Computed values

formula, symmetry, functional, remark, formation energy from the elements [eV per atom]
Pb2TiSnO6, P4/mmm, r2SCAN, doubtful: it includes the strain energy of another functional's geometry, -2.10
CdZn5O6, P3m1, SevenNet-l3i5 (machine-learned potential), -, -1.34
AlB2Sb3, P-6m2, MACE-MPA-0 (machine-learned potential), doubtful: it includes the strain energy of another functional's geometry, 0.48
MgHgZnTe3, P3m1, PET-OMAD-S (machine-learned potential), -, -0.43